Computed values

ordered LaGa0.5Al0.5 (space group P21/m) was studied in r2SCAN meta-GGA, where its V/N equals 29 Å³/atom. SeSn3Te2 (space group C2/c) was studied in r2SCAN+rVV10, where its V/N equals 30 Å³/atom.